Calculated properties

PBEsol predicts that Li2AgAsI6 (R-3, rhombohedral) (external pressure of 4 GPa) has an average electron effective mass of 0.34 m_e.
HSE06 gives IrSbP (P21/c) (+0.8% biaxial strain in the (001) plane) (remark: doubtful) an average electron effective mass of 0.41 m_e.
HSE06 gives Pb3O4 (Pbam) (+0.5% biaxial strain in the (001) plane) an average electron effective mass of 0.47 m_e.
r2SCAN gives RbMgCrI6 (P312, trigonal) (remark: doubtful: two programs disagree under PBEsol) an average electron effective mass of 3.78 m_e.
TASK gives KFeAlH6 (P312, trigonal) an average electron effective mass of 1.45 m_e.
LDA predicts that wurtzite-stannite Cu2ZnGeS4 (Pmn21, orthorhombic) has an average electron effective mass of 0.13 m_e.
HSE06 gives Ba2Y2O5 (P4/mmm, tetragonal) an average electron effective mass of 0.71 m_e.
MS2 gives CdSiF6 (R-3, rhombohedral) an average electron effective mass of 0.59 m_e.
LDA gives Ga2STe2 (C2/m, monoclinic) (shear strain of +1.2% between the [001] and [010] directions) an average electron effective mass of 0.27 m_e.
PBEsol gives Sn2MgO3 (Pmn21, orthorhombic) ((001) plane strained biaxially by +2%) an average electron effective mass of 0.40 m_e.
WC gives Mg6GeO8 (Fm-3m, cubic) an average electron effective mass of 0.36 m_e.
rVV10 gives C11H7N (P21) (+2.25% biaxial strain in the (001) plane, other dimensions held) an average electron effective mass of 3.41 m_e.